Computed values

r2SCAN run on molybdenum disilicide (space group I4/mmm, #139), Si_i (remark: another form has nearly the same energy) finished: relaxation volume (225-site supercell) = 19.5 Å³, distance from the defect atom to the nearest Si atom = 2.19 Å
HSE06 run on periclase (magnesium oxide), Zn_Mg, most stable configuration of each charge state (remark: not checked against measurements) finished: relaxation volume (charge +1, Fermi level at the valence band top) = 1.2 Å³, relaxation volume (charge +1, Fermi level at the conduction band bottom) = 11.5 Å³
HSE06 run on corundum (alumina), N_O–H_i pair, most stable configuration of each charge state (remark: the pair may not be bound; not checked against measurements) finished: relaxation volume (charge -2, Fermi level at the valence band top) = 9.3 Å³, relaxation volume (charge -2, Fermi level at the conduction band bottom) = -7.2 Å³, slope of the formation energy with tensile biaxial strain in the (001) plane (charge -2, Fermi level at the valence band top) = -561 meV/%, slope of the formation energy with tensile strain under uniaxial stress along [100] (charge -2, Fermi level at the valence band top, minimum over orientations) = -218 meV/%, slope of the formation energy with tensile strain under uniaxial stress along [100] (charge -2, Fermi level at the valence band top, maximum over orientations) = -174 meV/%
DD-r2SCAN run on silicon-I, Ga_Si–Zn_Si pair, most stable configuration of each charge state finished: relaxation volume (charge -1, Fermi level at the valence band top) = 7.0 Å³, relaxation volume (charge -1, Fermi level at the conduction band bottom) = 9.8 Å³, slope of the formation energy with tensile biaxial strain in the (001) plane (charge -1, Fermi level at the valence band top) = -55 meV/%, slope of the formation energy with tensile strain under uniaxial stress along [110] (charge -1, Fermi level at the valence band top, minimum over orientations) = -70 meV/%, slope of the formation energy with tensile strain under uniaxial stress along [110] (charge -1, Fermi level at the valence band top, maximum over orientations) = 19 meV/%
RPBE run on copper (space group Fm-3m, #225), He_i, at the energy minimum of the migration path (remark: the same calculation in PBEsol missed its lab check) finished: relaxation volume = 13.1 Å³
DD-r2SCAN run on hexagonal La2O3 (space group P-3m1), Si on La's site next to interstitial H, in its lowest form at each charge (remark: not checked against measurements) finished: relaxation volume (charge 0) = -1.4 Å³, slope of the formation energy with tensile biaxial strain in the (001) plane (charge 0) = 208 meV/%, slope of the formation energy with tensile strain under uniaxial stress along [100] (charge 0, minimum over orientations) = 16 meV/%, slope of the formation energy with tensile strain under uniaxial stress along [100] (charge 0, maximum over orientations) = 52 meV/%
HSE06 run on wurtzite AlN (space group P63mc), Pt on Al's site, in its lowest form at each charge (remark: not checked against measurements) finished: relaxation volume (charge +1, Fermi level at the valence band top) = 5.4 Å³, relaxation volume (charge +1, Fermi level at the conduction band bottom) = 12.4 Å³, slope of the formation energy with tensile biaxial strain in the (001) plane (charge +1, Fermi level at the valence band top) = -124 meV/%, slope of the formation energy with tensile strain under uniaxial stress along [100] (charge +1, Fermi level at the valence band top) = -44 meV/%
DD-r2SCAN run on cubic yttrium oxide (space group Ia-3, #206), F_O–N_O pair, most stable configuration of each charge state (remark: the pair may not be bound; not checked against measurements) finished: relaxation volume (charge +3, Fermi level at the valence band top) = 7.4 Å³, relaxation volume (charge +3, Fermi level at the conduction band bottom) = 21.4 Å³